* C40 molybdenum disilicide, interstitial H atom (H_i): LDA binding energy of one added H atom -1.63 eV, volume that one added H atom takes up 3.9 Å³, change of the cell's net moment with one H atom added 0.00 μB